r²SCAN gives N on O's site in cubic Sc2O3 (Ia-3) (charge -1) (remark: such values missed their lab check, which had only other elements) an initial-state Sc 2p binding-energy shift from the perfect crystal (one atom 2.0 Å from the defect's centre) of -0.75 eV, an initial-state Sc 2p binding-energy shift from the perfect crystal (mean over 2 atoms 2.1 Å from the defect's centre, the lower in value of 2 sorts there) of -0.77 eV and an initial-state Sc 2p binding-energy shift from the perfect crystal (one atom 2.1 Å from the defect's centre, the higher in value of 2 sorts there) of -0.67 eV.